Crystal  Symmetry  Case  Theory  Density of electronic states g(E) within roughly 0.2 eV on either side of the Fermi level [states/eV per atom]
Y2Cu2Zn  Immm  in the Y2Pt2Zn lattice  DFT (LDA)  0.846
Y2Ir2Cd  Immm  -  LAK  0.543